[HSE06] HfO2 (Pca21), Y on Hf's site next to Y on Hf's site, charge -1, spin 1/2, about C1 symmetry, nucleus: Y with 7 O at 2.19 to 2.33 Å, part of the defect, 3.86 Å from the atom with the most spin (remark: this charge is never the stable one; the electron may be partly the host's own; the isotropic part lacks core polarization): isotropic hyperfine constant a of yttrium-89 = 0.47 MHz, anisotropic ⁸⁹Y hyperfine parameter b (A∥ = a + 2b) = -0.04 MHz
[HSE06] cubic Y2O3, Zn on the Y site (Zn_Y), charge +2, spin 3/2, on the Y site with 6 O at a mean 2.28 Å, about C3 symmetry, nucleus: Y with 6 O at 2.21 to 2.36 Å, 2.31 Å from the atom with the most spin, mean of 3 alike (remark: a lower, rearranged state exists; the ground state is unsure; the isotropic part lacks core polarization): isotropic hyperfine constant a of yttrium-89 = 2.32 MHz, anisotropic ⁸⁹Y hyperfine parameter b (A∥ = a + 2b) = -0.05 MHz